Computed values

Calculations on a K-for-Mg substitution in MgO (Fm-3m, cubic) (charge state -1) with r2SCAN yield a K off-site displacement Δr of 0.00 angstrom.
Calculations on K on Ga's site in wurtzite GaN (P63mc) (charge -2) with r2SCAN yield a K off-site displacement Δr of 0.12 angstrom.